Q: What does r²SCAN give for Sr₄Ga₁₁Ge₁₂ in #223?
A: The total magnetic moment per atom is 0.00 μB/atom.

Q: What does r²SCAN+rVV10 give for Tl2InGaTe4 in P4/nbm?
A: The volume per atom is 31.8 Å³ per atom.

Task: estimate the r²SCAN result for Co2Pt in Pnma.
Answer: total magnetic moment per atom 1.42 μB/atom

In experiments on Mg3Si2O5(OH)4 (P31m), the thermal conductivity is 2.33 W/(m K) (lizardite, 298 K).
Task: estimate the Boltzmann equation in r²SCAN+rVV10 result for Mg3Si2O5(OH)4 in P31m.
Answer: fractional contribution of intermode tunnelling to κph at T = 300 K from the phonon Boltzmann equation in r2SCAN 7.00 %, r2SCAN Boltzmann-transport lattice thermal conductivity anisotropy (highest/lowest direction) at 300 K 5.18, lowest directional κL at 300 K (r2SCAN, phonon BTE) 3.90 W m⁻¹ K⁻¹, average phonon broadening relative to mode frequency at 300 K from the BTE with the r2SCAN functional 7.10 % and mean phonon thermal conductivity κph at 300 K calculated using r2SCAN with van der Waals corrections 14.78 W m⁻¹ K⁻¹

Task: estimate the GGA-PBEsol result for SrCu₂Ga in #166.
Answer: D_calc 5.83 g/cm3, ΔE vs. competing phases -23 meV per atom and D(EF) 0.47 per eV per atom

Q: What does r²SCAN give for Sc₆Ni₁₈Ge₁₁ in #71?
A: The modulus of rigidity is 72 GPa and the elastic modulus (E) is 187 GPa.

Q: What does r²SCAN+rVV10 give for CsCuAuVTe4 in Pna21?
A: The volume per atom is 31.5 Å³ per atom.

Task: estimate the r²SCAN+U result for Ba2ZnNpO6 in Fm-3m.
Answer: volume per atom 14.6 Å³ per atom